First-principles data

Within optB88-vdW//rev-vdW-DF2, O2 on the θ-CuAl2(101) surface terminated by Al and Cu (remark: the same calculation in rev-vdW-DF2 missed its lab check on binding energies; some starts fell apart, so it may be short-lived) is found to have a harmonic ΔG_ads at 200 °C, 10 Pa of -2.00 eV, a harmonic ΔG_ads at 300 °C, 10 Pa of -1.76 eV and a harmonic ΔG_ads at 400 °C, 10 Pa of -1.51 eV.
Within DFT (PBEsol), the 8-formula-unit BaZrO3 perovskite supercell with 1 In substituted for Zr and 1 F for O (configuration: lowest-energy found, stress: none, space group: Pm, axes: pseudocubic (a ≤ b ≤ c)) (remark: not checked against measurements; its symmetry isn't settled; includes local shifts around the defects) is found to have a mean polar off-centring of zirconium along the a axis of 0.001 angstrom, an average b-axis polar displacement of zirconium atoms of 0.000 angstrom and an average polar displacement of Zr along c of 0.021 angstrom.
An O atom (bonded to 2 In and 1 Ga; 2.46 Å from the defect) at interstitial H (charge -1; as H on metal; nearest metals Ga at 1.8 Å, In at 1.9 Å, Ga at 2.2 Å, Ga at 3.2 Å and Ga at 3.3 Å) in In-Ga-Zn oxide (amorphous, 1:4:1 metal atomic ratio) was studied in DFT (r2SCAN) (remark: such values missed their lab check; a learned potential made the glass; usually not the lowest form at this charge; includes a lasting rearrangement of the glass), where its electric quadrupole coupling constant C_Q of the O-17 nucleus equals 5.66 MHz and its quadrupole asymmetry parameter η equals 0.20.
A surface Al atom (bonded to 4 O, and to Cl of the adsorbate; 1.0 Å below the adsorbate-free surface's top heavy atom) beside intact adsorbed TiCl4 on bare amorphous Al2O3 (coverage 0.90 per nm²) was studied in r2SCAN+rVV10 (remark: one small patch, and a learned potential made the glass; at best metastable, as a reacted form is lower), where its shortest Al–O bond equals 1.76 angstrom, its longest Al-O bond distance equals 2.00 angstrom and its Al–Cl bond length to the adsorbate equals 2.31 angstrom.
The Sn–F complex (Sn_{Si}–F_{i}) in c-Si (net spin moment: 1 μB for charge 0, 0 μB for charge -1, metastable defect configuration for charge 0) was studied in HSE06 + one-dimensional multiphonon theory (remark: one charge is never the lowest (negative U); from an extrapolated curve; near or past the s-wave limit, so it only shows fast capture; such values missed their lab check badly, and real capture can be far faster), where its hole-capture cross section of the -1 charge state at 300 K, direct multiphonon process equals 3e-13 cm², its hole-capture cross section of the -1 charge state at 150 K, direct multiphonon process equals 4.6e-13 cm², its hole-capture cross section of the -1 charge state at 450 K, direct multiphonon process equals 2.2e-13 cm², its direct multiphonon hole capture coefficient at 300 K for the defect in charge state -1 equals 4.7e-06 cm³/s and its Ea of the hole-capture cross-section σp(T) around 300 K (initial charge state q = -1) equals -0.02 eV.
Within r2SCAN+rVV10, the reaction Ca* + 2 HCl(g) + NH3(g) → Ca vacancy holding 2 H + CaCl2(NH3)(g) at a top Ca atom (originally bonded to 5 O) on pristine CaO(100) surface (1.37 nm² supercell) (remark: not checked against measurements) is found to have an energy change of the overall reaction per etched atom of -0.94 eV.
Within PBEsol ΔSCF on r2SCAN geometries, the O–F complex (O_{F}–F_{i}) in CaF2 [Fm-3m] (charge 0, atom: Ca with 7 F at 2.29 to 2.34 Å and 1 O at 2.67 Å, 2.7 Å from the defect) (remark: such values missed their lab check, which had only other elements; the ground state's spin is unsure) is found to have a ΔBE(Ca 2p) vs. defect-free bulk of 0.20 eV.
Within r2SCAN with HSE06 band edges, a Co atom occupying a Ga lattice site in luzonite-type AlGa3As4 (ordered alloy, at the chemical-potential limit that minimizes the defect formation energy, μ_Co = -0.17 eV and μ_Ga = -0.56 eV referenced to the elements) (remark: not checked against measurements) is found to have a defect formation energy of the +2 charge state for EF at the valence band edge of 2.39 eV, a defect formation energy of the -1 charge state for EF at the valence band edge of 1.83 eV, a defect formation energy of the -2 charge state for EF at the valence band edge of 3.57 eV and a formation energy with the Fermi level at midgap of 0.99 eV.